Calculated properties

When the aqueous equilibrium [CrO3F]⁻ + HF ⇌ [CrO2F2(OH)]⁻ is calculated with ωB97M-V/C-PCM//B3LYP-D4 with no outer waters (remark: not checked against measurements, and ωB97M-V/SMD's mean absolute error on binding constants is 8.1 log units), the log K_eq at 25 °C is -11.1.